PET-OMat-S (machine-learned potential) predicts that MgLa2Al7 (P-4m2) has a bulk modulus B0 of 64 GPa. GFN1-xTB (tight binding) gives V4C3 (Cmmm) a bulk modulus B0 of 173 GPa. SevenNet-l3i5 (machine-learned potential) gives MgLa2GaN (P4/mmm) a bulk modulus B0 of 68 GPa. DFT (PBEsol) predicts that C11b Zr2Pd has a bulk modulus B0 of 135 GPa. PET-MAD-S 1.6 (machine-learned potential) predicts that CdCu6Si (P-6m2) has a bulk modulus B0 of 129 GPa. MACE-MPA-0 (machine-learned potential) gives BaCa2Y (P4/mmm) (remark: doubtful: it relaxed to a cell whose proportions differ from the given one's by over 8%) a bulk modulus B0 of 18 GPa. MACE-MPA-0 (machine-learned potential) predicts that Ba3SnS4O (R3m) has a bulk modulus B0 of 41 GPa. PET-OMAD-S (machine-learned potential) predicts that CaMg5Bi4 (P-3m1) has a bulk modulus B0 of 39 GPa.